{"formula": "FeWS₂Se₂", "sg": "C2/m", "case": "in the SnWS₂Se₂ lattice", "xc": "HLE17", "DOS within ~0.2 eV of E_F [states/eV per atom]": 0.698, "largest local magnetic moment (spin contribution) [Bohr magnetons]": 3.409}
{"formula": "TaNb₆", "sg": "I4/mmm", "xc": "SG4", "DOS within ~0.2 eV of E_F [states/eV per atom]": 1.547}